Calculated properties

formula, system, theory, remark, "E_rxn to the product, at the best site located [eV]"
"Ru(0001) surface, no adsorbates or surface termination groups", "reaction MoCl4* → MoCl3* + Cl* (further dissociation; following MoCl5 → MoCl4* + Cl*; the grafted Mo is bonded to one Ru of the surface), 1.01 nm² cell", RPBE//r2SCAN+rVV10, not checked against measurements, 0.22